amorphous In-Ga-Zn oxide (In:Ga:Zn = 3:1:2), O atom (bonded to 2 In and 1 Ga; 2.56 Å from the defect) at an O vacancy holding two H (charge +2; as one H on metal and a hydroxyl; the missing O was bonded to 2 In, 1 Ga and 1 Zn; nearest metals In at 2.0 Å, In at 2.2 Å, Ga at 2.2 Å, Zn at 2.9 Å and Ga at 3.4 Å)
functional: LAK on r2SCAN geometries
remark: such values missed their lab check; a learned potential made the glass
¹⁷O C_Q: 5.09 MHz

amorphous InGaZnO4 of low density (5.53 g/cm³), O atom (bonded to 3 In and 1 Zn; 2.67 Å from the defect) at an O vacancy holding two H (charge +2; as one H on metal and a hydroxyl; the missing O was bonded to 3 In and 1 Ga; nearest metals Ga at 1.9 Å, In at 2.3 Å, In at 2.4 Å, In at 2.6 Å and In at 3.5 Å)
functional: r2SCAN
remark: such values missed their lab check; a learned potential made the glass; includes a lasting rearrangement of the glass
¹⁷O C_Q: 3.52 MHz
quadrupole asymmetry parameter η: 0.33